Simulation summary

When SrZnGa2O5 in C2 is calculated with r2SCAN, the mean atomic volume is 12.8 Å³/atom.

When Hf2S3Se in Pm (-1.5% biaxial strain in the (100) plane) is calculated with PET-MAD-S 1.6+D3(BJ) (machine-learned potential), the lowest optical phonon frequency at Γ (imaginary shown as negative) is 62.38 cm^-1.

We ran TM on Al3 Ca2 Rh1 in #166 and found that its E_form is -0.47 eV/atom.

When Zr2SSe2Te in Pm is calculated with r2SCAN+D3(BJ) (remark: doubtful: the gap is so narrow that the bands may be crossed or inverted), the computed minimum direct energy gap is 0.324 eV.

When Ag2 Au1 F6 Ga1 in #12 is calculated with PBEsol, the mean atomic volume is 13.9 Å³/atom.

When Ag2 I4 Zn1 in #82 is calculated with PBEsol, the single-crystal elastic constant C13 is 13.54 GPa, the single-crystal elastic constant C33 is 21.30 GPa, the single-crystal elastic constant C44 is 9.83 GPa, the Poisson's ratio νH in the Hill approximation is 0.309, the longitudinal sound velocity vl (polycrystalline) is 2.254 km s⁻¹ and the transverse sound velocity vt of the polycrystalline aggregate is 1.186 km s⁻¹.

When Mg2BeO3 in Cc is calculated with r2SCAN, the E_form is -2.80 eV/atom.

We ran PBEsol on Cu3 Rb1 Se1 Te1 in #156 and found that its elastic-constant Debye temperature TD is 157.2 K.

When Cu1 Rh1 Ti1 in #15 ((010) biaxial strain, ε = +1.5%) is calculated with r2SCAN, the density of states within about 0.2 eV of the Fermi energy is 0.468 states/eV per atom, the strain energy is 6.502 meV atom⁻¹ and the mean in-plane stress σ∥ (positive = tensile) is 4.851 GPa.

We ran PBEsol on Lu2 S2 Te1 in #71 and found that its E_form is -1.79 eV/atom.

We ran PBEsol on Eu2 O2 Se1 in #164 (-1% axial strain in the [11-20] direction) and found that its density of states within about 0.2 eV of the Fermi energy is 1.931 states/eV per atom, its spin polarisation in the vicinity of the Fermi level is 98.41 %, its largest local magnetic moment (spin contribution) is 6.132 μB, its strain energy is 0.562 meV atom⁻¹ and its uniaxial stress σ (positive in tension) is -1.037 GPa.

When Ag2 La1 Pt3 in #65 is calculated with HSEsol, the mean atomic volume is 19.0 Å³/atom.

When MgLu2Zn in P4/mmm is calculated with vdW-DF2, the mean atomic volume is 24.4 Å³/atom.

We ran PBEsol on CaAg3Zn2 in P6/mmm and found that its E_form is -0.21 eV/atom.

We ran PBEsol on Pb1 Se4 Sr3 in #123 ((001) biaxial strain, ε = -0.5%) (remark: doubtful) and found that its average electronic part of the relative permittivity is 8.211 and its directionally averaged long-wavelength refractive index is 2.865.

When As5 B1 Ga4 in #119 (-1% axial strain in the [100] direction) is calculated with CHGNet 0.3.0 (machine-learned potential), the mean atomic volume is 21.2 Å³/atom.